{"formula": "MgO (magnesium oxide)", "case": "H_i-F_O, charge +1, spin 1/2, about C3v symmetry, nucleus: Mg with 6 O at 2.08 to 2.12 Å, 3.59 Å from the atom with the most spin, mean of 6 alike", "xc": "DFT-HSE06", "remark": "this charge is never the stable one", "²⁵Mg quadrupolar coupling constant CQ [MHz]": 0.66, "spin density integrated over the atom's Voronoi cell [electrons]": 0.003}
{"formula": "AlN (aluminum nitride)", "case": "Sc_Al-Mg_Al, charge 0, spin 1/2, about Cs symmetry, nucleus: Mg with 4 N at 1.99 to 2.21 Å, part of the defect, 2.21 Å from the atom with the most spin", "xc": "DD-PBE0 on HSE06 geometries", "²⁵Mg quadrupolar coupling constant CQ [MHz]": 21.0, "spin density integrated over the atom's Voronoi cell [electrons]": 0.021}
{"formula": "4H-silicon carbide", "case": "N_C-Mg_Si, 4H polytype, charge +1, spin 1, on the hexagonal site of C and the quasi-cubic site of Si, about Cs symmetry, nucleus: Mg with 1 N at 2.04 Å and 3 C at 2.13 to 2.14 Å, part of the defect, 2.13 Å from the atom with the most spin", "xc": "r²SCAN on HSE06 geometries", "²⁵Mg quadrupolar coupling constant CQ [MHz]": -7.32, "spin density integrated over the atom's Voronoi cell [electrons]": 0.091}